Computed values

hydroxylated (-111) surface of monoclinic HfO2 (2.3 terminal OH/nm², 2.3 bridging OH/nm², 2.3 H2O/nm²), Cl atom (in Cl4Si2; bonded to Si; one of 4 alike) of reacted Si2Cl6 (split into Cl4Si2 (on O) and 2 × Cl (on Hf)), θ = 0.76 nm⁻² | r²SCAN on r²SCAN+rVV10 geometries (remark: other products may be lower) | Bader charge of Cl (ground state): -0.73 e | Bader charge of Cl (with the core hole, counting its charge): 0.02 e | adsorbate's gain of Bader electrons with the core hole (which overstates the charge transfer): 0.15 | range of the initial-state Cl 2p3/2 shifts over the like atoms (highest less lowest): 0.46 eV